Calculations on the (010) surface of CoPdNi3 (space group Cm) (7.6 Å film) with r2SCAN yield an average nearest-neighbor distance ⟨dNN⟩ of 2.390 Å, a distance between the top and bottom atomic planes of the slab of 6.578 Å and a minimum atomic pair distance r_min of 2.343 Å.